First-principles data

r²SCAN run on YBe4Al8 in #139 finished: ΔH_f = 0.0 eV atom⁻¹
r2SCAN+rVV10 run on Al2SeS2 in #9 finished: ΔH_f = -1.2 eV atom⁻¹
PBEsol run on NiSiTe in #216 finished: ΔH_f = 0.0 eV atom⁻¹
r2SCAN+rVV10 run on silver antimony telluride in #227 finished: ΔH_f = -0.1 eV atom⁻¹ [measured: AgSbTe2 (Fm-3m): formation enthalpy -44.5 kJ/mol, or -0.115 eV/atom (298 K, EMF)]
r²SCAN run on CuScIn2Cl6 in Fm-3m finished: ΔH_f = -1.5 eV atom⁻¹
r²SCAN run on Li2IrC in Immm finished: ΔH_f = -0.1 eV atom⁻¹
r²SCAN run on MgHf2S4 in C2/m finished: ΔH_f = -1.7 eV atom⁻¹
r²SCAN run on TiGe2O6 in #162 finished: ΔH_f = -2.3 eV atom⁻¹
r²SCAN run on tetragonal perovskite potassium cadmium fluoride finished: ΔH_f = -2.7 eV atom⁻¹
r2SCAN+rVV10 run on CaAl2Te4 in #166 finished: ΔH_f = -0.9 eV atom⁻¹
r2SCAN+rVV10 run on K2Ge3O7 in #136 finished: ΔH_f = -1.9 eV atom⁻¹
r²SCAN run on Nb2BN in #166 finished: ΔH_f = -0.9 eV atom⁻¹
r²SCAN run on La5Cu4P4O4Cl2 in #139 finished: ΔH_f = -2.2 eV atom⁻¹
r²SCAN run on KY(CO3)2 in P312 finished: ΔH_f = -2.3 eV atom⁻¹
PBEsol run on KAgI2 in Cmc21 finished: ΔH_f = -0.8 eV atom⁻¹
r²SCAN run on MgGeTeO6 in #149 finished: ΔH_f = -1.8 eV atom⁻¹